DFT results

| crystal | system | functional | remark | result |
|---|---|---|---|---|
| amorphous Si3N4 with 4.3 NH2 and 4.3 NH per nm², carrying the product of N-H* + Ru(C6H6)(chd) → N-Ru(C6H6)(chd·H)* | reaction Ru(C6H6)(chd·H)* + H2 → RuH(C6H6)(chd·H)* + H* (with that H on an atom that held the fragment), 1.16 nm² cell, gas at 10 Pa | transition-state theory on optB88-vdW//r2SCAN+rVV10 | not checked against measurements; a lower path may exist; its edge-sharing tetrahedra may be unusually reactive; one patch of a glass that a learned potential made; the precursor's own reaction is doubtful; the product can fall back, so it assumes a further step that takes 1 s; the slab has a lower form; with estimated vibrations | log10 of the net rate per site in s⁻¹, ignoring competing reactions (150 °C) -6.6; log10 of the net rate per site in s⁻¹, ignoring competing reactions (250 °C) -7.4; log10 of the net rate per site in s⁻¹, ignoring competing reactions (350 °C) -8.0; log10 of the net rate per site in s⁻¹, ignoring competing reactions (450 °C) -8.4 |
| bare Ru(0001) surface | reaction RuO4 → RuO3* + O* at a full inhibitor layer of pivalic acid (bound by tBuCOOH → C5H9O2* + ½ H2; 3.8 per nm²), 1.57 nm² cell, gas at 10 Pa | transition-state theory on rev-vdW-DF2//r2SCAN+rVV10 | not checked against measurements; from a constrained structure, not a true saddle; its electronic state is in doubt; the inhibitors move aside, over an unknown barrier; with estimated vibrations | log10 of the net rate per site in s⁻¹, ignoring competing reactions (150 °C) 4.3; log10 of the net rate per site in s⁻¹, ignoring competing reactions (250 °C) 4.3; log10 of the net rate per site in s⁻¹, ignoring competing reactions (350 °C) 4.2 |
| amorphous SiO2 surface bearing 4.1 OH groups per nm² | reaction O-[C4H12NSi]* + CoCp2 → O-Co(C5H5)* + [C4H12NSi]C5H5 (CoCp2 = bis(cyclopentadienyl)cobalt) at a full inhibitor layer of bis(dimethylamino)dimethylsilane (bound by SiMe2(NMe2)2 + H* → SiC4H12N* + C2H7N; 2.1 per nm²), less one molecule per cell,, 1.45 nm² cell, gas at 10 Pa | transition-state theory on r2SCAN+rVV10 | not checked against measurements; from a constrained structure, not a true saddle; one patch of a glass that a learned potential made; the final products' energy is unknown; the reference layer relaxed to a lower form; the slab has a lower form; with estimated vibrations | log10 of the net rate per site in s⁻¹, ignoring competing reactions (150 °C) -33.3; log10 of the net rate per site in s⁻¹, ignoring competing reactions (250 °C) -27.1; log10 of the net rate per site in s⁻¹, ignoring competing reactions (350 °C) -22.9 |
| bare (100) face of TiN | reaction [C5H4N]* + Ru(chd)(CO)3 → [C5H4N]Ru(chd)(CO)2* + CO (Ru(chd)(CO)3 = tricarbonyl(1,3-cyclohexadiene)ruthenium) at a full inhibitor layer of pyridine (bound by pyridine → C5H4N* + ½ H2; 4.5 per nm²), 1.78 nm² cell, gas at 10 Pa | transition-state theory on r2SCAN+rVV10 | not checked against measurements; from a constrained structure, not a true saddle; its electronic state is in doubt; the final products' energy is unknown; with estimated vibrations | log10 of the net rate per site in s⁻¹, ignoring competing reactions (150 °C) -74.1; log10 of the net rate per site in s⁻¹, ignoring competing reactions (250 °C) -60.5; log10 of the net rate per site in s⁻¹, ignoring competing reactions (350 °C) -51.2 |
| amorphous Ta2O5 surface bearing 4.7 OH groups per nm² | reaction [C5H7O2]* + Ru(EtCp)2 → EtCp* + [C5H7O2]Ru(EtCp)* (Ru(EtCp)2 = bis(ethylcyclopentadienyl)ruthenium) at a full inhibitor layer of acetylacetone (enol) (bound by Hacac + OH* → C5H7O2* + H2O; 3.1 per nm²), less one molecule per cell,, 1.27 nm² cell, gas at 10 Pa | transition-state theory on HSE06-D3(BJ)//r2SCAN+rVV10 | not checked against measurements; a lower path may exist; from a constrained structure, not a true saddle; one patch of a glass that a learned potential made; the constraint may raise the top; the product can fall back, so it assumes a further step that takes 1 s; the slab has a lower form; with estimated vibrations | log10 of the net rate per site in s⁻¹, ignoring competing reactions (150 °C) -43.8; log10 of the net rate per site in s⁻¹, ignoring competing reactions (250 °C) -35.9; log10 of the net rate per site in s⁻¹, ignoring competing reactions (350 °C) -31.9 |
| amorphous WO3 with 4.1 OH per nm² (a model of tungsten's native oxide) | reaction O-H* + HfCp2Me2 → O-Hf(C5H5)Me2* + CpH (HfCp2Me2 = bis(cyclopentadienyl)dimethylhafnium), 1.46 nm² cell, gas at 10 Pa | transition-state theory on rev-vdW-DF2//r2SCAN+rVV10 | this method missed its lab check on sticking probabilities; a higher saddle may lie on the way; an unconfirmed saddle; one patch of a glass that a learned potential made; with estimated vibrations | log10 of the net rate per site in s⁻¹, ignoring competing reactions (150 °C) -6.2; log10 of the net rate per site in s⁻¹, ignoring competing reactions (250 °C) -5.4; log10 of the net rate per site in s⁻¹, ignoring competing reactions (350 °C) -4.8; log10 of the net rate per site in s⁻¹, ignoring competing reactions (450 °C) -4.4 |
| amorphous TiO2 surface bearing 4.1 OH groups per nm² | reaction Ti(NMe2)4 → Ti(NMe2)3* + NMe2* (Ti(NMe2)4 = tetrakis(dimethylamido)titanium), 1.46 nm² cell, gas at 10 Pa | transition-state theory on HSE06-D3(BJ)//r2SCAN+rVV10 | r2SCAN+rVV10 missed its lab check on sticking probabilities; a higher saddle may lie on the way; one patch of a glass that a learned potential made; the product can fall back, so it assumes a further step that takes 1 s; with estimated vibrations | log10 of the net rate per site in s⁻¹, ignoring competing reactions (150 °C) 2.6; log10 of the net rate per site in s⁻¹, ignoring competing reactions (250 °C) -1.3; log10 of the net rate per site in s⁻¹, ignoring competing reactions (350 °C) -4.3; log10 of the net rate per site in s⁻¹, ignoring competing reactions (450 °C) -6.5 |
| bare Mo(110) surface | reaction EtI → I* + C2H5* (EtI = iodoethane), 1.12 nm² cell, gas at 10 Pa | transition-state theory on r2SCAN+rVV10 | this method missed its lab check on sticking probabilities; a lower path may exist; with estimated vibrations | log10 of the net rate per site in s⁻¹, ignoring competing reactions (150 °C) 4.3; log10 of the net rate per site in s⁻¹, ignoring competing reactions (250 °C) 4.3; log10 of the net rate per site in s⁻¹, ignoring competing reactions (350 °C) 4.2; log10 of the net rate per site in s⁻¹, ignoring competing reactions (450 °C) 4.2 |
| amorphous HfO2 surface bearing 6.7 OH groups per nm² | reaction [C4H9S]* + HfCp(NMe2)3 → NMe2* + [C4H9S]Hf(C5H5)(NMe2)2 (HfCp(NMe2)3 = (cyclopentadienyl)tris(dimethylamido)hafnium) at a full inhibitor layer of butanethiol (bound by BuSH + OH* → C4H9S* + H2O; 3.3 per nm²), less one molecule per cell,, 1.19 nm² cell, gas at 10 Pa | transition-state theory on HSE06-D3(BJ)//r2SCAN+rVV10 | not checked against measurements; from a constrained structure, not a true saddle; in the adsorbed product the ligand only bridges to the surface; one patch of a glass that a learned potential made; the constraint may raise the top; the products lie above the transition state; the separated products may be too high; with estimated vibrations | log10 of the net rate per site in s⁻¹, ignoring competing reactions (150 °C) -13.0; log10 of the net rate per site in s⁻¹, ignoring competing reactions (250 °C) -12.0; log10 of the net rate per site in s⁻¹, ignoring competing reactions (350 °C) -9.6 |
| pristine C54-TiSi2(001) | reaction Hf(NMe2)4 → Hf(NMe2)3* + NMe2* (Hf(NMe2)4 = tetrakis(dimethylamido)hafnium) at a full inhibitor layer of trimethoxy(propyl)silane (bound by Si(nPr)(OMe)3 → SiC5H13O2* + CH3O*; 1.3 per nm²), less one molecule per cell,, 1.57 nm² cell, gas at 10 Pa | transition-state theory on optB88-vdW//r2SCAN+rVV10 | not checked against measurements; the product can fall back, so it assumes a further step that takes 1 s; the slab has a lower form; with estimated vibrations | log10 of the net rate per site in s⁻¹, ignoring competing reactions (150 °C) -1.9; log10 of the net rate per site in s⁻¹, ignoring competing reactions (250 °C) -1.3; log10 of the net rate per site in s⁻¹, ignoring competing reactions (350 °C) -0.9 |
| bare W(110) surface | reaction HfI4 → HfI3* + I* at a full inhibitor layer of butanethiol (bound by BuSH → C4H9* + S* + ½ H2; 2.7 per nm²), less one molecule per cell,, 1.48 nm² cell, gas at 10 Pa | transition-state theory on rev-vdW-DF2//r2SCAN+rVV10 | not checked against measurements; from a constrained structure, not a true saddle; the inhibitors move aside, over an unknown barrier; the product can fall back, so it assumes a further step that takes 1 s; with estimated vibrations | log10 of the net rate per site in s⁻¹, ignoring competing reactions (150 °C) 0.4; log10 of the net rate per site in s⁻¹, ignoring competing reactions (250 °C) 0.5; log10 of the net rate per site in s⁻¹, ignoring competing reactions (350 °C) 0.6 |
| amorphous Al2O3 surface bearing 7.2 OH groups per nm² | reaction [C5H7O2]* + Mo(PhEt)2 → [C5H7O2]Mo(PhEt)* + PhEt (Mo(PhEt)2 = bis(ethylbenzene)molybdenum) at a full inhibitor layer of acetylacetone (enol) (bound by Hacac + OH* → C5H7O2* + H2O; 3.6 per nm²), 1.11 nm² cell, gas at 10 Pa | transition-state theory on optB88-vdW//r2SCAN+rVV10 | not checked against measurements; crowded by its periodic images; from a constrained structure, not a true saddle; one patch of a glass that a learned potential made; the slab has a lower form; the top may be a constrained point on the way into the layer; the true top may be higher; with estimated vibrations | log10 of the net rate per site in s⁻¹, ignoring competing reactions (150 °C) -17.9; log10 of the net rate per site in s⁻¹, ignoring competing reactions (250 °C) -14.9; log10 of the net rate per site in s⁻¹, ignoring competing reactions (350 °C) -12.9 |
| Mo native oxide, modeled as a-MoO3 with 4.1 OH/nm² | reaction Ru(tmm)(CO)3 → Ru(tmm)(CO)2* + CO (Ru(tmm)(CO)3 = tricarbonyl(trimethylenemethane)ruthenium) at a full inhibitor layer of acetic acid (bound by AcOH + OH* → C2H3O2* + H2O; 4.1 per nm²), less one molecule per cell,, 1.46 nm² cell, gas at 10 Pa | transition-state theory on rev-vdW-DF2//r2SCAN+rVV10 | not checked against measurements; a structure isn't fully relaxed; from a constrained structure, not a true saddle; one patch of a glass that a learned potential made; the reference layer relaxed to a lower form; the separated products may be too high; with estimated vibrations | log10 of the net rate per site in s⁻¹, ignoring competing reactions (150 °C) -15.9; log10 of the net rate per site in s⁻¹, ignoring competing reactions (250 °C) -12.9; log10 of the net rate per site in s⁻¹, ignoring competing reactions (350 °C) -10.8 |
| bare Cu(111) surface | reaction Hf(MeCp)2Me(OMe) → Hf(MeCp)2(OMe)* + Me* (Hf(MeCp)2Me(OMe) = methoxo(methyl)bis(methylcyclopentadienyl)hafnium) at a full inhibitor layer of pyridine (bound by pyridine → C5H4N* + ½ H2; 4.7 per nm²), less one molecule per cell,, 1.48 nm² cell, gas at 10 Pa | transition-state theory on optB88-vdW//r2SCAN+rVV10 | not checked against measurements; a product has no bond to the surface, and might desorb; no saddle was found; the product can fall back, so it assumes a further step that takes 1 s; the products lie above the transition state; with estimated vibrations | log10 of the net rate per site in s⁻¹, ignoring competing reactions (150 °C) -19.4; log10 of the net rate per site in s⁻¹, ignoring competing reactions (250 °C) -18.6; log10 of the net rate per site in s⁻¹, ignoring competing reactions (350 °C) -18.1 |
| Si(100)-(2×1) with two H per dimer, one on each dimer atom | reaction Hacac → C5H8O2* (in which the surface's Si-Si bond parts; Hacac = acetylacetone (enol)), 1.18 nm² cell, gas at 10 Pa | transition-state theory on r2SCAN+rVV10 | this method missed its lab check on sticking probabilities; the product can fall back, so it assumes a further step that takes 1 s; with estimated vibrations | log10 of the net rate per site in s⁻¹, ignoring competing reactions (150 °C) -14.5; log10 of the net rate per site in s⁻¹, ignoring competing reactions (250 °C) -11.9; log10 of the net rate per site in s⁻¹, ignoring competing reactions (350 °C) -10.2; log10 of the net rate per site in s⁻¹, ignoring competing reactions (450 °C) -9.5 |
| a-Si2N2O (NH2: 1.7 nm⁻², OH: 3.4 nm⁻², NH: 3.4 nm⁻²) | reaction N-H* + Si3H8 → N-SiH2(SiH3)* + SiH4, 1.18 nm² cell, gas at 10 Pa | transition-state theory on ωB97M-V//r2SCAN+rVV10 | r2SCAN+rVV10 missed its lab check on sticking probabilities; its edge-sharing tetrahedra may be unusually reactive; one patch of a glass that a learned potential made; the slab has a lower form; with estimated vibrations | log10 of the net rate per site in s⁻¹, ignoring competing reactions (150 °C) -14.7; log10 of the net rate per site in s⁻¹, ignoring competing reactions (250 °C) -12.2; log10 of the net rate per site in s⁻¹, ignoring competing reactions (350 °C) -10.4; log10 of the net rate per site in s⁻¹, ignoring competing reactions (450 °C) -9.1 |